{"formula": "ordered Sr0.5Ca0.5", "sg": "P4/mmm", "xc": "r2SCAN+rVV10", "remark": "doubtful: it includes the strain energy of another functional's geometry", "energy of mixing from Ca and Sr in the Fm-3m structure [meV/atom]": 16.09}